First-principles data

r2SCAN-D4//PBE0-D3(BJ) run on the gas-phase reaction AsBr3 + H2O → AsBr2(OH) + HBr (remark: not checked against measurements; the barrier from the reactants' complex may be much higher) finished: ΔH‡ (298 K), one step, relative to separated reactants = 46.9 kJ mol⁻¹
rev-vdW-DF2//PBE0-D3(BJ) run on the gas-phase reaction Hf(N(CH3)2)3Cp → Hf(CH3NCH2)(N(CH3)2)Cp + HN(CH3)2 (remark: the same calculation in ωB97M-V missed its lab check on main-group barriers; the saddle lies below the separated products) finished: transition-state enthalpy relative to reactants at 298 K, one step = 119.4 kJ mol⁻¹
r2SCAN-D4//ωB97M-V run on the gas-phase reaction GaH2(NEt2) → GaH2(NHEt) + C2H4 (remark: not checked against measurements) finished: H_TS − H_reactants at 298 K, single step = 287.0 kJ mol⁻¹
ωB97M-V//ωB97X-D3(BJ) run on gas-phase reaction C6H5NH2 + Si(OH)(OSiH3)3 → H2O + Si(OSiH3)3(NHC6H5), second reactant: a molecular model of a lone silanol; surface modeled: silica (remark: not checked against measurements) finished: ΔH‡(298 K) relative to separated reactants on the singlet surface = 107.3 kJ mol⁻¹
CCSD(T)//PBE0-D3(BJ) run on gas-phase reaction TiCp2Cl2 + HF → TiCpFCl2 + CpH (remark: not checked against measurements; the barrier from the reactants' complex may be much higher) finished: ΔH‡ (298 K), one step, relative to separated reactants = 147.0 kJ mol⁻¹
r2SCAN-D4//ωB97X-D3(BJ) run on the gas-phase ligand exchange Ir(acac)(CO)2 + Al(CH3)3 → Ir(CH3)(CO)2 + Al(acac)(CH3)2, acac: acetylacetonate (remark: not checked against measurements) finished: ΔH‡(298 K) relative to separated reactants on the singlet surface = -10.7 kJ mol⁻¹
ωB97M-V//PBE0-D3(BJ) run on gas-phase reaction RhHI2 → RhI + HI (remark: not checked against measurements; the saddle lies below the separated products; unsure, as CCSD(T) disagrees; a ground state's spin is unsure; spin-contaminated; the program warned about an electronic state; the products need a change of spin) finished: H_TS − H_reactants at 298 K, single step = 103.0 kJ mol⁻¹, one-step activation free energy at 298 K and 1 bar = 98 kJ mol⁻¹, one-step activation free energy at 500 K and 1 bar = 95 kJ mol⁻¹, one-step activation free energy at 700 K and 1 bar = 92 kJ mol⁻¹
PW6B95-D3(BJ)//ωB97X-D3(BJ) run on the gas-phase addition MoO2Br2 + H2 → MoH(O)(OH)Br2 (remark: not checked against measurements) finished: ΔH‡(298 K) relative to separated reactants on the singlet surface = 175.5 kJ mol⁻¹
ωB97M(2)//PBE0-D3(BJ) run on the gas-phase reaction GeBr4 + HF → GeFBr3 + HBr (remark: not checked against measurements; the barrier from the reactants' complex may be much higher) finished: ΔH‡ (298 K), one step, relative to separated reactants = 125.1 kJ mol⁻¹
ωB97M-V//ωB97X-D3(BJ) run on gas-phase reaction Ru(tmm)(CO)2 + SiH3NHSiH3 → RuH(N(SiH3)2)(tmm)(CO)2, second reactant: a molecular model of an imide bridge; surface modeled: silicon nitride; tmm: trimethylenemethane (remark: not checked against measurements) finished: TS enthalpy relative to isolated reactants (triplet surface, T = 298 K) = 227.2 kJ mol⁻¹
ωB97M(2)//PBE0-D3(BJ) run on gas-phase reaction RhCp(cod) + H2 → RhH(cod) + CpH, cod: 1,5-cyclooctadiene (remark: not checked against measurements; the saddle lies below the separated products; oxidative addition wasn't searched) finished: ΔH‡ (298 K), one step, relative to separated reactants = 170.8 kJ mol⁻¹
r2SCAN-D4//PBE0-D3(BJ) run on gas-phase reaction InCl3 + H2S → InCl2(SH) + HCl (remark: not checked against measurements; the saddle lies below the separated products; the barrier from the reactants' complex may be much higher) finished: ΔH‡ (298 K), one step, relative to separated reactants = -19.8 kJ mol⁻¹
ωB97M(2)//PBE0-D3(BJ) run on gas-phase reaction Al(C2H5)Cl2 → AlHCl2 + C2H4 (remark: the same calculation in ωB97M-V missed its lab check on main-group barriers) finished: transition-state enthalpy relative to reactants at 298 K, one step = 159.7 kJ mol⁻¹
PBE0-D3(BJ)//ωB97X-D3(BJ) run on gas-phase silylation ScCp3 + SiH4 → Sc(SiH3)Cp2 + CpH (remark: not checked against measurements; the saddle lies below the separated products) finished: ΔH‡(298 K) relative to separated reactants on the singlet surface = 74.8 kJ mol⁻¹
ωB97M-V//ωB97X-D3(BJ) run on gas-phase oxidative insertion of Ir(Me-amd)(CO)2 into HCl to form IrH(Me-amd)Cl(CO)2, Me-amd: N,N'-dimethylacetamidinate (remark: this method missed its lab check on activation energies) finished: ΔH‡(298 K) relative to separated reactants on the singlet surface = 47.9 kJ mol⁻¹
PBE0-D3(BJ)//ωB97X-D3(BJ) run on vapor-phase conversion of In(CH3)3 and SiH2Cl2 into InH(CH3)2 and SiHCl2CH3 by exchange of ligands (remark: not checked against measurements) finished: ΔH‡(298 K) relative to separated reactants on the singlet surface = 64.3 kJ mol⁻¹